Simulation summary

Within r2SCAN ΔSCF on r2SCAN+rVV10 geometries, a surface Mo atom (bonded to 10 Mo, and to 2 Cl and W of the adsorbate; 0.2 Å above the adsorbate-free surface's top heavy atom) beside reacted WCl6 (split into Cl2W (on Mo) and 4 × Cl (on Mo)) on bare Mo(110) (coverage 0.89 per nm²) (remark: its lab check passed, but had no case like this; other products may be lower) is found to have an E_B(Mo 3d5/2) (E_F = 0, calibrated to one experimental line) of 227.87 eV, an E_B(Mo 3d5/2) − E_B(substrate Mo 3d5/2) of -0.03 eV, an initial-state Mo 3d5/2 chemical shift referenced to the substrate signal of 0.19 eV and a relaxation contribution to the Mo 3d5/2 chemical shift with respect to the substrate peak of -0.22 eV.
Dissolved Ni in NbSi2 (P6222) (rich limits set by the pure elements or spontaneous vacancies, ignoring other compounds) was studied in optB86b-vdW on r2SCAN geometries (remark: the same calculation in r2SCAN missed its lab check; this route is in doubt), where its Nb-rich equilibrium activation enthalpy of diffusion via V_Nb, with its most stable site as the zero of energy equals 10.13 eV and its Si-rich equilibrium activation enthalpy of diffusion via V_Nb, with its most stable site as the zero of energy equals 6.29 eV.
Within rev-vdW-DF2, the reaction cyclo[CH(SiI)CHCHCHCH]* → cyclo[CH(Si)CHCHCHCH]* + I* on Si-terminated C49-TiSi2(021) (axes a < c < b) (remark: not checked against measurements) is found to have a reaction energy for separately adsorbed reactants and products of -0.46 eV.
N2O(a) → NO(a) + N(a) on the Ir(111) surface with a preadsorbed chlorine density of 7.8 atoms/nm² (1.03 nm² surface supercell) was studied in rev-vdW-DF2 (remark: this method missed its lab check on clean surfaces' barriers; the layer rearranges into a higher form than its reference, and a lower one may exist; the search may have missed a lower arrangement of the layer; an earlier saddle may be higher), where its transition-state energy relative to the separately adsorbed products equals 1.40 eV.
An ordered monolayer of the aminosilane C12H29NSi (O-H* + R-SiMe2(NMe2) → O-SiMe2R* + HNMe2, R = octyl) on hydroxylated monoclinic HfO2(001), with 7.6 bridging OH per nm² (2.53 molecules per nm², 2 per cell) was studied in rev-vdW-DF2 (remark: this kind of calculation missed its lab check), where its ML thickness (top atom of uncoated substrate to top atom of film, leaving out H) equals 7.7 angstrom.
The reaction O-H* + (O)2Ti(OiPr)2* → (O)3Ti(OiPr)* + iPrOH (later ligand exchange; following O-H* + Ti(OiPr)4 → O-Ti(OiPr)3* + iPrOH and then O-H* + O-Ti(OiPr)3* → (O)2Ti(OiPr)2* + iPrOH; the grafted Ti is bonded to two O and one OH of the surface) on hydroxylated α-Al2O3(0001) with 15.3 bridging OH per nm² (1.37 nm² surface cell) was studied in rev-vdW-DF2//r2SCAN+rVV10 (remark: not checked against measurements), where its energy of the separated products relative to the initial state equals 0.66 eV, its E_adsorbed products − E_reactants, before desorption equals 0.20 eV and its desorption energy of the gas-phase product equals 0.46 eV.
Within optB88-vdW on rev-vdW-DF2 geometries, an ordered monolayer of the alcohol C12H26O (R-OH → RO* + H*, R = dodecyl, H* on a surface anion) on pristine RuO2(110) (molecular coverage 3.4 nm⁻², 2 per periodic cell) (remark: this kind of calculation missed its lab check; r2SCAN+rVV10's magnetism here may be an artefact; such changes were mostly too negative; noisy by about 0.05 eV; without spin, though the layer may be magnetic) is found to have a change in work function after coating (Δφ) of -0.66 eV.
Within optB88-vdW//rev-vdW-DF2, the reaction H2O* → OH* + H* on Ru(0001) precovered with 1.3 cod per nm² (1.59 nm² cell, cod: 1,5-cyclooctadiene) (remark: the same calculation in rev-vdW-DF2 missed its lab check on clean surfaces' barriers; the clean surface's cell may differ in width) is found to have a change in apparent activation energy relative to the clean surface, both measured from the gas phase of 0.00 eV.
Within PBEsol on HSE06 geometries, Si on Al's site next to interstitial N in wurtzite AlN (P63mc) (charge +1, spin 1/2, about Cs symmetry, nucleus: Si with 4 N at 1.70 to 1.76 Å, part of the defect, 1.7 Å from the atom with the most spin) is found to have a ∫(ρ↑ − ρ↓) dV over the atom's Voronoi cell of 0.016 electrons.
Within HISS + one-dimensional multiphonon theory with HSE06 coupling, the vacancy-N pair (V_Zn–N_O) in zincite (ZnO) (spin magnetic moments of 2 and 1 μB in charge states +1 and 0, respectively, metastable in charge state +1) (remark: one charge is never the lowest (negative U); from an extrapolated curve; other routes probably dominate; such values missed their lab check badly, and real capture can be far faster) is found to have an electron capture cross section by direct multiphonon emission at 300 K for the defect in charge state +1 of 1.6e-17 cm².
Within DFT-PBEsol, FeCo (Pm-3m, No. 221) ([111] tensile deformation with full transverse and shear relaxation) (remark: past the first instability in PBEsol) is found to have a μ_tot (per 2-atom cell, 20% tensile strain) of 4.61 μB, a μ_tot (per 2-atom cell, 22.5% tensile strain) of 4.63 μB, a μ_tot (per 2-atom cell, 25% tensile strain) of 4.65 μB, a μ_tot (per 2-atom cell, 27.5% tensile strain) of 4.66 μB, a μ_tot (per 2-atom cell, 30% tensile strain) of 4.68 μB and a μ_tot (per 2-atom cell, 32.5% tensile strain) of 4.69 μB.
Within HSE06 ΔSCF on r2SCAN geometries, an O atom (neighbours Ga at 1.81 Å (which has 3 O), Zn at 1.95 Å (4 O), In at 2.14 Å (5 O); 1.96 Å from the defect) at an O vacancy holding one H (charge +1; as H on metal; the missing O was bonded to 1 In, 2 Ga and 1 Zn; nearest metals Ga at 1.8 Å, Zn at 2.2 Å, In at 2.4 Å, Ga at 3.1 Å and Zn at 3.5 Å) in amorphous In-Ga-Zn oxide (In:Ga:Zn = 2:3:1) (remark: not checked against measurements; a learned potential made the glass; includes a lasting rearrangement of the glass; without the cell's charged background, about 0.2 eV higher per unit of positive charge) is found to have an O 1s XPS binding energy shift vs. the mean over O atoms in the defect-free film of -0.23 eV.
A Co interstitial defect (Co_i) in zinc-blende GaAs (F-43m, No. 216) (300 K, defect conc. 1E20/cm3, q = +1, 2 unpaired e⁻, relaxation-time approx., excl. free-carrier scattering) was studied in r2SCAN + T-matrix and Boltzmann transport (remark: this method missed its lab check on dopants that give free carriers; the defect's scattering is probably a little low; leaves out scattering by the defect's spin or reorientation), where its 50% accumulation frequency of the lattice thermal conductivity equals 1.6 THz and its mean free path below which phonons carry 50% of the heat equals 200 nm.
Within r2SCAN+rVV10, non-polar orthorhombic (Pbcn) Hf0.5Zr0.5O2 with N on 1.56% of the anion sites and F on 1.56% of the anion sites (fully relaxed Hf16Zr16O62NF supercell, one special quasi-random structure) is found to have an effective number of nearest neighbors of N of 3.0, a mean N bond length of 2.046 angstrom, an effective number of nearest neighbors of F of 2.9 and a mean F bond length of 2.255 angstrom.
A C atom (in C13H17O4Zr; bonded to H, 2 C and Zr; C-C 1.49 to 1.53 Å, C-Zr 2.30 Å) of the adsorbed product of the step O-Zr(MeCp)2(OMe)* + O3 → O-Zr(MeCp)(OMe)(MeCpO3)* (earlier: Zr(MeCp)2Me(OMe) binds at O-H and loses Me as CH4) on α-cristobalite SiO2(101) with 4.9 single silanols per nm² (coverage 0.61 per nm²) was studied in r2SCAN+rVV10 (remark: the product may have lower forms), where its C-H bond distance equals 1.09 angstrom and its vertical offset Δz from the highest non-H atom of the pre-adsorption surface equals 2.7 angstrom.
Within DFT-r2SCAN, a Zn atom (bonded to 5 O; 3.85 Å from the defect) at an O vacancy (charge 0; the missing O was bonded to 2 In, 1 Ga and 1 Zn; nearest metals In at 1.7 Å, Ga at 1.8 Å, In at 2.7 Å, Zn at 2.7 Å and Ga at 3.6 Å) in amorphous In-Ga-Zn-O (In:Ga:Zn = 3:1:2) (remark: not checked against measurements; a learned potential made the glass; with the core hole its sign may differ) is found to have an initial-state Zn 1s binding energy relative to the average for zinc in the defect-free film of 0.12 eV and an initial-state chemical shift of the Zn 1s XPS binding energy from the same atom's defect-free value of -0.03 eV.
aqueous [Hg(C5H7O2)(OH)] (linear, singlet, ligand bound by 1 C; ligand, in any protonation state: acetylacetonate) was studied in ωB97M-V/SMD//B3LYP-D4 with no outer waters, where its WBI(Hg–C_ligand) equals 0.50 and its Wiberg bond index (WBI) between Hg and the hydroxo ligand equals 0.39.
Within PBEsol on HSE06 geometries, the N-Ga pair (N_O–Ga_Zr) in monoclinic ZrO2 (charge +3, spin 1/2, on the O site with 3 Zr at a mean 2.09 Å, about C1 symmetry, nucleus: Zr with 7 O at 2.03 to 2.43 Å, 3.44 Å from the atom with the most spin) is found to have a C_Q(⁹¹Zr) of -43.3 MHz and a ∫(ρ↑ − ρ↓) dV over the atom's Voronoi cell of 0.006 electrons.
Vacancy-assisted Zn migration in Nb2N (P-31m, No. 162) (on the Nb sublattice, in a pair with one Nb vacancy) was studied in RPBE on r2SCAN geometries (remark: the same calculation in r2SCAN missed its lab check), where its Q at fixed vacancy concentration equals 2.78 eV.
B diffusion along the Σ5 (210)[001] symmetric tilt grain boundary in fcc Rh was studied in DFT-r2SCAN (remark: this method missed its lab check), where its interstitial B migration energy along [001] equals 1.41 eV and its interstitial B migration energy along [1-20] equals 1.95 eV.
Within PBE0-D3(BJ)//ωB97X-D3(BJ), the abstraction reaction WO2Cl2 + GeH3 → WO2Cl + GeH3Cl in the gas phase (remark: the same calculation in ωB97M-V missed its lab check on transition metals' reaction enthalpies; strong spin-orbit coupling is left out) is found to have an enthalpy of reaction at 298 K of 39.6 kJ mol⁻¹.
Within r2SCAN on HSE06 geometries, a substitutional Ru impurity at the Ge site (Ru_Ge) in rutile GeO2 (P42/mnm, No. 136) (charge 0, spin 1, about D2h symmetry, nucleus: O with 2 Ge at 1.86 to 1.90 Å and 1 Ru at 1.95 Å, 1.95 Å from the atom with the most spin, mean of 4 alike) (remark: in a test radical the isotropic part was over 25% off the all-electron value) is found to have a ¹⁷O hyperfine coupling (A_xx + A_yy + A_zz)/3 of -5.82 MHz and a ¹⁷O dipolar hyperfine coupling T (A∥ = a_iso + 2T) of -7.66 MHz.
Within HSE06-D3(BJ)//r2SCAN+rVV10, the reaction Si-H* + AlEt3 → Si-Et* + AlHEt2 (ligand's swap with surface hydrogen) on H/Si(100)-(2×1) with one H at each end of every dimer (1.18 nm² surface cell) (remark: not checked against measurements) is found to have a binding energy of the reactant to the surface (negative if bound) of -0.82 eV, a reaction energy from separated reactants to separated products of -0.17 eV, a net energy change from isolated reactants to isolated products at the most favorable site examined of -0.21 eV, a ΔE_rxn from separated reactants to products still adsorbed on the surface of -0.86 eV and a desorption energy of the gas-phase product of 0.69 eV.
the abstraction SiH2I2(g) + Br(g) → SiHI2(g) + HBr(g) was studied in ωB97X-D3(BJ), where its Br-H distance (new bond, second product) equals 1.42 angstrom, its Mayer bond index for the Br-H bond formed in the second product equals 0.99 and its q_Hirshfeld(Br) in product 2 equals -0.10 e.